With vdW-DF-C09, we obtain for a (110)-oriented cubic LiCaCoH6 surface in F-43m (7.1 Å film) a calculated direct band gap of 1.876 eV.

With HSE06, we obtain for a (10-10)-oriented hexagonal BaTlSb surface in P63mc (12.6 Å film) a calculated direct band gap of 0.756 eV.